Relaxed structures from a DFT study of Be on Ga's site at the Ga core of the 30° Shockley partial in GaSb (F-43m)

They can include metastable forms and reference structures, such as a clean host or a free molecule. Learned potentials proposed many of the starting structures, and made any amorphous part.

The defect in the dipole's cell (BeGa287Sb288, charge -1), relaxed in r2SCAN:
576
Lattice="23.1983 -21.2788 1.0439 21.9976 21.2788 -0.9209 0 0 17.3492" pbc="T T T"
Sb 13.517 10.185 -0.389
Ga 31.083 11.056 -0.312
Sb 18.608 6.639 -0.197
Sb 26.14 6.619 -0.163
Ga 21.122 7.511 -0.162
Ga 28.642 7.49 -0.222
Sb 28.599 10.146 -0.226
Sb 21.09 10.167 -0.176
Ga 23.599 11.044 -0.17
Ga 16.043 11.059 -0.249
Sb 16.069 13.724 -0.22
Ga 26.097 14.585 -0.164
Sb 23.716 3.084 -0.077
Ga 18.676 3.985 -0.125
Ga 26.214 3.965 -0.104
Sb 23.596 13.701 -0.132
Ga 18.594 14.599 -0.144
Sb 26.121 17.242 -0.084
Sb 18.657 17.257 -0.055
Ga 21.18 18.155 -0.026
Sb 14.02 -0.482 0.15
Ga 23.832 0.431 0.052
Ga 16.463 0.451 0.058
Ga 14.037 -3.146 0.305
Ga 29.073 -3.076 0.262
Sb 31.692 -7.498 0.432
Sb 34.225 -3.87 0.431
Ga 11.611 -6.832 0.502
Ga 34.21 -6.554 0.534
Sb 11.629 -4.217 0.509
Sb 9.081 -7.589 0.641
Ga 6.61 -3.133 0.773
Ga 36.769 -3.018 0.928
Sb 6.65 -0.454 0.935
Ga 4.213 0.48 1.047
Sb 44.595 -0.457 1.182
Ga 42.118 0.447 1.245
Sb 4.564 3.122 1.305
Sb 36.92 -0.373 1.4
Ga 7.12 3.99 1.375
Sb 7.178 6.652 1.478
Ga 37.25 4.037 1.617
Sb 37.343 6.68 1.648
Sb 34.744 3.257 1.685
Ga 9.715 7.504 1.691
Ga 32.394 7.526 1.746
Sb 12.361 3.046 1.831
Sb 32.348 10.173 1.818
Ga 12.256 11.103 1.752
Ga 14.868 3.978 1.949
Sb 14.813 6.638 1.862
Sb 29.906 6.622 1.934
Sb 17.312 10.18 1.934
Ga 27.349 11.03 1.949
Sb 10.368 -0.675 2.005
Ga 29.993 3.959 1.952
Sb 22.38 6.624 2.016
Ga 17.332 7.52 1.956
Ga 24.885 7.499 2.004
Sb 24.848 10.154 1.994
Ga 19.831 11.054 1.99
Sb 19.841 13.713 2.029
Sb 27.335 13.683 1.985
Ga 22.353 14.595 2.048
Sb 32.528 -0.423 2.122
Sb 19.947 3.093 2.067
Sb 27.493 3.091 2.058
Ga 22.451 3.97 2.078
Sb 22.402 17.253 2.136
Ga 24.909 18.15 2.113
Sb 25.137 -0.452 2.211
Ga 20.099 0.443 2.242
Ga 27.629 0.439 2.165
Ga 22.757 -17.267 2.349
Sb 17.611 -0.45 2.288
Ga 12.736 0.438 2.262
Sb 20.254 -18.166 2.38
Sb 22.828 -14.611 2.429
Ga 25.339 -13.725 2.44
Ga 22.827 -6.641 2.439
Sb 22.771 -3.986 2.369
Ga 17.754 -3.104 2.395
Ga 25.274 -3.103 2.373
Ga 17.831 -13.717 2.493
Sb 17.847 -11.065 2.52
Sb 25.366 -11.066 2.472
Ga 20.344 -10.18 2.472
Ga 27.881 -10.183 2.518
Sb 20.327 -7.526 2.455
Sb 27.877 -7.524 2.491
Ga 15.312 -6.666 2.535
Sb 15.273 -4.01 2.482
Sb 30.357 -3.97 2.474
Ga 32.865 -3.034 2.527
Ga 30.392 -6.63 2.573
Ga 10.338 -3.265 2.616
Ga 34.799 0.784 2.629
Sb 32.941 -11.094 2.684
Ga 12.847 -10.231 2.656
Sb 12.835 -7.587 2.694
Sb 35.476 -7.496 2.738
Ga 7.83 -6.719 2.827
Sb 7.843 -4.075 2.888
Ga 38.009 -6.645 2.981
Ga 8.111 0.452 2.994
Sb 38.061 -3.984 3.068
Ga 40.611 -3.122 3.167
Sb 3.049 -0.459 3.22
Ga 0.575 0.455 3.287
Sb 40.882 -0.468 3.398
Ga 38.412 0.399 3.497
Sb 8.431 3.069 3.53
Sb 38.514 3.089 3.719
Ga 36.106 7.547 3.837
Ga 10.998 3.887 3.923
Ga 33.654 4.154 3.927
Sb 10.995 6.578 3.893
Sb 33.585 6.766 3.965
Ga 13.516 7.505 4.005
Sb 13.517 10.184 3.95
Ga 31.104 11.036 4.01
Sb 31.22 3.099 4.144
Sb 18.601 6.632 4.142
Ga 28.65 7.506 4.101
Sb 28.605 10.159 4.107
Ga 16.04 11.067 4.09
Sb 16.059 13.733 4.123
Sb 16.153 3.092 4.161
Ga 18.67 3.975 4.216
Ga 26.226 3.966 4.22
Sb 26.151 6.622 4.169
Ga 21.116 7.508 4.176
Sb 21.09 10.165 4.16
Ga 23.6 11.046 4.166
Sb 23.606 13.705 4.203
Ga 18.585 14.6 4.201
Ga 26.112 14.591 4.172
Sb 26.158 17.252 4.249
Ga 31.286 0.421 4.301
Sb 23.727 3.088 4.254
Sb 18.637 17.257 4.296
Ga 21.157 18.153 4.319
Sb 28.814 -0.45 4.389
Sb 21.398 -0.449 4.396
Ga 16.294 0.446 4.427
Ga 23.885 0.437 4.372
Sb 23.994 -18.16 4.51
Ga 26.516 -17.261 4.526
Ga 21.51 -3.101 4.528
Sb 13.793 -0.477 4.544
Ga 18.999 -17.275 4.565
Sb 19.075 -14.617 4.641
Sb 26.592 -14.604 4.613
Ga 21.574 -13.727 4.606
Sb 21.595 -11.069 4.638
Ga 24.1 -10.183 4.637
Sb 24.087 -7.527 4.618
Ga 19.074 -6.646 4.626
Ga 26.597 -6.647 4.645
Sb 19.019 -3.992 4.561
Sb 26.546 -3.993 4.565
Ga 14.01 -3.127 4.645
Ga 29.053 -3.093 4.605
Ga 29.116 -13.722 4.68
Sb 29.155 -11.058 4.702
Ga 16.6 -10.186 4.699
Sb 16.582 -7.536 4.69
Sb 14.117 -11.095 4.793
Ga 31.68 -10.173 4.825
Sb 31.697 -7.497 4.767
Ga 11.549 -6.658 4.846
Sb 34.246 -3.874 4.765
Ga 34.218 -6.558 4.867
Sb 11.524 -3.986 4.862
Sb 9.077 -7.589 4.975
Ga 6.67 -3.146 5.104
Ga 34.898 0.72 5.143
Ga 36.814 -3.072 5.244
Sb 6.916 -0.478 5.212
Ga 4.415 0.452 5.338
Sb 44.505 -0.457 5.553
Ga 42.025 0.449 5.633
Sb 4.591 3.111 5.632
Sb 37.173 -0.456 5.683
Ga 7.134 3.982 5.694
Sb 7.189 6.647 5.803
Ga 37.339 4.057 5.915
Sb 37.36 6.695 5.988
Ga 9.722 7.504 6.022
Sb 34.867 3.21 6.059
Ga 12.255 11.105 6.09
Sb 12.322 3.027 6.188
Sb 14.8 6.622 6.205
Ga 32.363 7.564 6.172
Sb 32.342 10.202 6.183
Ga 14.849 3.954 6.294
Ga 29.954 3.978 6.295
Sb 22.383 6.624 6.35
Sb 29.887 6.634 6.273
Ga 17.323 7.51 6.294
Ga 24.888 7.498 6.336
Sb 17.309 10.172 6.268
Sb 24.848 10.152 6.33
Ga 19.829 11.047 6.326
Ga 27.348 11.026 6.288
Sb 27.33 13.677 6.329
Sb 32.755 -0.368 6.405
Sb 19.955 3.094 6.401
Sb 27.466 3.088 6.405
Ga 22.459 3.97 6.412
Sb 19.846 13.706 6.361
Ga 22.358 14.594 6.379
Ga 24.919 18.156 6.436
Ga 20.127 0.444 6.538
Ga 27.583 0.435 6.55
Sb 22.411 17.252 6.462
Sb 17.646 -0.454 6.559
Sb 25.102 -0.456 6.577
Sb 20.235 -18.164 6.72
Ga 22.744 -17.266 6.69
Sb 22.768 -3.988 6.713
Ga 17.757 -3.107 6.719
Ga 25.27 -3.106 6.714
Sb 22.822 -14.609 6.769
Ga 17.849 -13.709 6.826
Ga 25.332 -13.717 6.78
Sb 25.366 -11.059 6.809
Ga 20.348 -10.177 6.813
Sb 20.325 -7.523 6.799
Sb 27.886 -7.514 6.828
Ga 22.826 -6.642 6.781
Sb 15.277 -4.013 6.802
Sb 30.379 -3.951 6.806
Ga 32.893 -3.002 6.848
Ga 12.569 0.422 6.763
Sb 17.852 -11.058 6.86
Ga 27.884 -10.175 6.858
Ga 15.32 -6.668 6.861
Ga 30.406 -6.616 6.907
Sb 32.942 -11.095 7.02
Ga 12.851 -10.231 6.96
Sb 12.839 -7.589 6.958
Sb 35.471 -7.495 7.081
Ga 10.308 -3.262 7.14
Ga 7.825 -6.734 7.168
Ga 38.001 -6.642 7.334
Sb 7.82 -4.092 7.26
Sb 38.042 -3.979 7.439
Ga 40.586 -3.111 7.519
Sb 3.104 -0.452 7.48
Ga 7.939 0.478 7.5
Ga 0.626 0.456 7.563
Sb 10.291 -0.669 7.753
Sb 40.758 -0.449 7.796
Ga 38.268 0.485 7.942
Sb 8.392 3.091 7.886
Sb 38.503 3.143 8.085
Sb 10.984 6.585 8.235
Ga 36.11 7.558 8.181
Ga 10.976 3.898 8.272
Ga 33.649 4.007 8.297
Sb 33.625 6.664 8.304
Ga 13.509 7.506 8.343
Sb 13.517 10.184 8.286
Sb 28.597 10.149 8.448
Ga 16.044 11.059 8.426
Ga 31.082 11.057 8.362
Sb 16.174 3.089 8.497
Sb 31.181 3.121 8.483
Ga 18.679 3.985 8.549
Sb 18.609 6.639 8.478
Sb 26.137 6.62 8.511
Ga 21.123 7.511 8.513
Ga 28.635 7.496 8.452
Sb 21.091 10.166 8.499
Ga 23.6 11.043 8.504
Sb 16.069 13.723 8.456
Sb 23.596 13.701 8.542
Ga 18.594 14.599 8.531
Ga 26.098 14.584 8.511
Ga 31.419 0.479 8.556
Sb 23.716 3.084 8.597
Ga 26.212 3.967 8.57
Sb 26.122 17.241 8.59
Sb 18.656 17.257 8.62
Ga 21.179 18.154 8.649
Sb 21.343 -0.45 8.747
Sb 28.921 -0.442 8.69
Ga 23.834 0.431 8.727
Ga 16.463 0.451 8.733
Sb 24.002 -18.16 8.838
Sb 14.02 -0.482 8.825
Ga 19.01 -17.27 8.916
Ga 26.524 -17.264 8.851
Sb 26.597 -14.606 8.941
Ga 21.574 -13.725 8.948
Sb 19.004 -3.988 8.901
Sb 26.556 -3.983 8.901
Ga 21.497 -3.102 8.867
Ga 29.068 -3.091 8.937
Sb 19.073 -14.612 8.985
Ga 29.123 -13.733 9.01
Sb 21.6 -11.067 8.977
Sb 29.156 -11.066 9.037
Ga 16.591 -10.189 9.039
Ga 24.105 -10.18 8.976
Sb 16.566 -7.535 9.031
Sb 24.095 -7.523 8.955
Ga 19.06 -6.644 8.966
Ga 26.606 -6.64 8.98
Ga 14.038 -3.146 8.98
Sb 14.095 -11.07 9.133
Sb 31.691 -7.498 9.107
Sb 34.226 -3.87 9.107
Ga 31.679 -10.176 9.16
Ga 11.612 -6.832 9.176
Ga 34.209 -6.555 9.209
Sb 11.629 -4.217 9.184
Sb 9.082 -7.588 9.316
Ga 6.611 -3.136 9.448
Ga 36.771 -3.025 9.605
Sb 6.65 -0.456 9.609
Ga 4.214 0.479 9.721
Sb 44.592 -0.457 9.856
Ga 42.114 0.447 9.921
Sb 4.564 3.122 9.979
Ga 7.12 3.99 10.049
Sb 36.924 -0.381 10.085
Sb 7.178 6.652 10.153
Ga 37.312 4.052 10.3
Sb 37.35 6.691 10.337
Ga 9.715 7.504 10.366
Ga 12.256 11.104 10.427
Sb 12.361 3.046 10.506
Sb 34.826 3.23 10.515
Sb 14.813 6.638 10.537
Ga 32.371 7.553 10.482
Sb 32.344 10.194 10.504
Ga 14.869 3.978 10.623
Sb 29.893 6.629 10.614
Ga 17.332 7.52 10.631
Sb 17.313 10.179 10.609
Ga 27.349 11.03 10.627
Sb 10.368 -0.676 10.68
Sb 19.949 3.093 10.743
Sb 27.473 3.088 10.743
Ga 29.963 3.973 10.688
Sb 22.381 6.624 10.691
Ga 24.885 7.499 10.683
Sb 24.848 10.154 10.67
Ga 19.831 11.054 10.665
Sb 19.842 13.712 10.703
Sb 27.336 13.683 10.66
Ga 22.354 14.595 10.722
Sb 32.526 -0.426 10.816
Ga 27.632 0.434 10.846
Ga 22.455 3.97 10.756
Sb 22.402 17.253 10.81
Ga 24.909 18.15 10.787
Sb 25.137 -0.453 10.886
Ga 12.736 0.438 10.937
Ga 20.1 0.443 10.917
Ga 22.755 -17.268 11.025
Sb 22.771 -3.986 11.044
Ga 25.274 -3.104 11.049
Sb 17.612 -0.449 10.963
Sb 20.251 -18.166 11.061
Sb 22.828 -14.612 11.105
Ga 25.338 -13.725 11.116
Sb 25.365 -11.067 11.147
Ga 20.347 -10.178 11.148
Sb 20.327 -7.524 11.131
Ga 22.828 -6.64 11.114
Ga 17.754 -3.103 11.07
Ga 17.842 -13.712 11.171
Sb 17.85 -11.061 11.197
Ga 27.88 -10.184 11.193
Sb 27.876 -7.525 11.167
Ga 15.313 -6.665 11.212
Ga 30.392 -6.633 11.249
Sb 15.274 -4.009 11.157
Sb 30.355 -3.974 11.151
Ga 32.864 -3.042 11.205
Ga 12.851 -10.229 11.339
Ga 10.338 -3.266 11.29
Sb 32.94 -11.094 11.359
Sb 12.835 -7.584 11.37
Sb 35.476 -7.496 11.414
Ga 34.81 0.725 11.369
Ga 7.831 -6.723 11.505
Sb 7.844 -4.077 11.563
Ga 38.009 -6.644 11.658
Sb 38.06 -3.983 11.748
Ga 8.111 0.452 11.668
Ga 40.61 -3.122 11.843
Sb 3.049 -0.459 11.894
Ga 0.575 0.455 11.96
Sb 40.882 -0.469 12.076
Ga 38.414 0.4 12.181
Sb 8.431 3.069 12.204
Sb 38.515 3.088 12.424
Ga 36.106 7.546 12.533
Ga 10.999 3.887 12.597
Sb 10.995 6.578 12.567
Sb 13.517 10.184 12.625
Ga 33.656 4.154 12.716
Sb 33.586 6.766 12.668
Ga 13.516 7.505 12.679
Ga 31.104 11.036 12.707
Sb 16.153 3.092 12.836
Sb 31.219 3.099 12.845
Sb 18.602 6.632 12.817
Sb 26.151 6.621 12.848
Ga 28.649 7.507 12.796
Sb 21.09 10.165 12.835
Sb 28.604 10.159 12.786
Ga 23.6 11.046 12.842
Ga 16.041 11.066 12.765
Sb 16.059 13.733 12.798
Ga 26.112 14.591 12.847
Sb 23.728 3.088 12.935
Ga 18.67 3.975 12.891
Ga 26.226 3.965 12.916
Ga 21.116 7.508 12.852
Sb 23.607 13.705 12.877
Ga 18.585 14.6 12.876
Sb 26.158 17.252 12.924
Ga 23.885 0.437 13.049
Ga 31.286 0.42 12.997
Sb 18.638 17.257 12.971
Ga 21.158 18.153 12.993
Sb 28.814 -0.45 13.071
Sb 21.398 -0.449 13.071
Ga 16.294 0.446 13.102
Sb 23.994 -18.16 13.185
Ga 26.516 -17.261 13.2
Sb 19.019 -3.992 13.236
Sb 26.545 -3.993 13.241
Ga 21.51 -3.102 13.204
Sb 13.793 -0.477 13.219
Ga 19 -17.276 13.251
Sb 19.075 -14.617 13.322
Sb 26.592 -14.604 13.288
Ga 21.574 -13.727 13.283
Sb 21.594 -11.069 13.314
Ga 24.1 -10.184 13.312
Sb 24.087 -7.527 13.293
Ga 19.074 -6.646 13.302
Ga 26.597 -6.648 13.32
Ga 14.01 -3.127 13.321
Ga 29.052 -3.094 13.283
Ga 29.116 -13.722 13.354
Sb 29.154 -11.058 13.377
Ga 16.599 -10.187 13.378
Sb 16.582 -7.536 13.366
Sb 31.697 -7.497 13.443
Sb 34.243 -3.873 13.444
Sb 14.117 -11.096 13.474
Ga 31.68 -10.173 13.5
Ga 11.548 -6.658 13.524
Ga 34.218 -6.556 13.543
Sb 11.524 -3.986 13.537
Sb 9.077 -7.59 13.656
Ga 6.67 -3.146 13.779
Ga 36.809 -3.06 13.921
Sb 6.917 -0.478 13.886
Ga 34.896 0.783 13.885
Ga 4.416 0.452 14.012
Sb 44.508 -0.457 14.228
Ga 42.029 0.45 14.309
Sb 4.593 3.111 14.306
Sb 37.164 -0.442 14.367
Ga 7.135 3.982 14.368
Sb 7.19 6.647 14.477
Ga 37.273 4.038 14.603
Sb 37.351 6.681 14.679
Ga 9.722 7.504 14.696
Ga 12.255 11.106 14.764
Sb 12.322 3.027 14.862
Sb 34.797 3.238 14.892
Sb 14.8 6.622 14.88
Ga 32.387 7.538 14.907
Sb 17.309 10.171 14.943
Sb 32.346 10.182 14.87
Ga 14.848 3.954 14.968
Ga 29.984 3.965 15.031
Sb 22.383 6.624 15.025
Sb 29.897 6.626 14.953
Ga 17.323 7.509 14.969
Ga 24.888 7.498 15.015
Sb 24.847 10.152 15.006
Ga 19.829 11.047 15.001
Ga 27.348 11.026 14.967
Sb 19.846 13.706 15.036
Sb 27.329 13.678 15.004
Sb 32.755 -0.363 15.1
Sb 19.953 3.093 15.077
Sb 27.486 3.091 15.091
Ga 22.456 3.97 15.09
Ga 22.358 14.594 15.054
Sb 22.412 17.252 15.136
Ga 24.919 18.156 15.111
Sb 17.645 -0.455 15.233
Ga 20.126 0.443 15.213
Ga 27.581 0.439 15.232
Sb 25.102 -0.456 15.253
Sb 20.24 -18.164 15.401
Ga 22.748 -17.265 15.366
Sb 22.822 -14.609 15.445
Sb 22.767 -3.989 15.388
Ga 17.756 -3.108 15.394
Ga 25.269 -3.106 15.39
Ga 12.568 0.422 15.438
Ga 17.837 -13.715 15.503
Ga 25.332 -13.716 15.455
Sb 17.848 -11.064 15.537
Sb 25.366 -11.059 15.484
Ga 20.344 -10.179 15.489
Ga 27.883 -10.175 15.533
Sb 20.324 -7.526 15.475
Sb 27.886 -7.514 15.503
Ga 15.318 -6.669 15.537
Ga 22.824 -6.643 15.456
Sb 15.276 -4.015 15.477
Sb 30.378 -3.951 15.482
Ga 32.889 -2.996 15.525
Ga 12.847 -10.234 15.642
Sb 12.838 -7.591 15.634
Ga 30.405 -6.615 15.582
Sb 32.943 -11.094 15.695
Sb 35.471 -7.494 15.755
Ga 7.824 -6.731 15.847
Ga 10.308 -3.261 15.816
Sb 7.819 -4.09 15.936
Ga 38.001 -6.637 16.007
Sb 38.04 -3.973 16.112
Ga 40.586 -3.11 16.193
Sb 3.106 -0.452 16.155
Ga 0.629 0.456 16.238
Ga 7.939 0.479 16.175
Sb 10.291 -0.668 16.428
Sb 40.764 -0.448 16.47
Ga 38.278 0.494 16.617
Sb 8.393 3.092 16.561
Sb 38.494 3.151 16.761
Ga 10.976 3.898 16.947
Sb 10.984 6.585 16.909
Ga 36.051 7.528 16.858
Be 33.642 4.008 16.98
Sb 33.627 6.488 16.978
Ga 13.509 7.507 17.017
Ga 31.416 0.54 17.23
Sb 16.172 3.089 17.171
Sb 31.346 3.184 17.157
Sb 21.341 -0.451 17.422
Sb 28.932 -0.426 17.366
Sb 24.006 -18.16 17.513
Ga 26.527 -17.263 17.525
Ga 21.495 -3.104 17.542
Ga 19.001 -17.27 17.59
Sb 26.598 -14.606 17.616
Ga 21.571 -13.725 17.622
Sb 24.097 -7.521 17.629
Ga 19.055 -6.649 17.641
Sb 19.001 -3.992 17.576
Sb 26.561 -3.977 17.575
Sb 19.072 -14.612 17.659
Ga 29.123 -13.733 17.684
Sb 21.599 -11.067 17.651
Sb 29.156 -11.065 17.711
Ga 16.578 -10.201 17.714
Ga 24.105 -10.179 17.651
Sb 16.561 -7.545 17.706
Ga 26.607 -6.635 17.655
Sb 14.085 -11.094 17.808
Ga 31.679 -10.175 17.835
